{"formula": "Pb4Hg3Br10", "sg": "I422, tetragonal", "xc": "r²SCAN+rVV10", "E_form [eV atom⁻¹]": -0.79}
{"formula": "Ce3Ga11", "sg": "Immm, orthorhombic", "xc": "PBE", "E_form [eV atom⁻¹]": -0.46}
{"formula": "BaCoO3", "sg": "Cmc2_1, orthorhombic", "xc": "r²SCAN+U", "E_form [eV atom⁻¹]": -1.81}
{"formula": "HfNi4Cd", "sg": "F-43m, cubic", "xc": "r2SCAN", "E_form [eV atom⁻¹]": -0.34}
{"formula": "Hf3Ta2CP3", "sg": "P6_3/mcm, hexagonal", "xc": "r2SCAN", "E_form [eV atom⁻¹]": -0.99}
{"formula": "K3Ag3As2", "sg": "R-3m, rhombohedral", "xc": "PBE", "E_form [eV atom⁻¹]": -0.37}
{"formula": "TlCoF6", "sg": "Fm-3m, cubic", "xc": "r²SCAN+U", "E_form [eV atom⁻¹]": -2.02}
{"formula": "ThRhPtGaSi", "sg": "Cmme, orthorhombic", "case": "spin-restricted", "xc": "r2SCAN", "E_form [eV atom⁻¹]": -1.01}
{"formula": "Gd2B3C2", "sg": "Cmmm, orthorhombic", "xc": "r2SCAN", "E_form [eV atom⁻¹]": -0.55}
{"formula": "Na3MgNbO5", "sg": "P-1, triclinic", "xc": "r2SCAN", "E_form [eV atom⁻¹]": -2.51}
{"formula": "AuUSe", "sg": "P4/nmm, tetragonal", "xc": "PBE", "E_form [eV atom⁻¹]": -0.69}
{"formula": "RbAgCdTe2", "sg": "I-4m2", "xc": "r2SCAN", "E_form [eV atom⁻¹]": -0.70}
{"formula": "HfV2S4", "sg": "C2/m", "xc": "r2SCAN", "E_form [eV atom⁻¹]": -1.47}
{"formula": "Cs3Rb2Br2Cl3", "sg": "P4/mmm", "xc": "r²SCAN+rVV10", "E_form [eV atom⁻¹]": -2.19}
{"formula": "NaCuSe", "sg": "P63/mmc", "xc": "r2SCAN", "E_form [eV atom⁻¹]": -0.73}
{"formula": "PbMnO(BO3)", "sg": "Pnma, orthorhombic", "xc": "r²SCAN+U", "E_form [eV atom⁻¹]": -2.12}